Calculated properties

| compound | space group | system | functional | remark | energy difference ΔE with respect to the P-3m1 arrangement having 0% dissimilar-atom pairs [meV per atom] |
|---|---|---|---|---|---|
| ordered GaTe0.5S0.5 | P-3m1 | P-3m1 ordering, 17% unlike pairs | B3PW91 | doubtful: it includes the strain energy of another functional's geometry | 0.202 |